DFT results

tetragonal niobium telluride (Nb<sub>2</sub>Te) (P4/nmm), freestanding sheet, layer count 2 by LDA (VWN) → mean density of states in a window of roughly ±0.2 eV centred on E<sub>F</sub> 0.732 states/eV per atom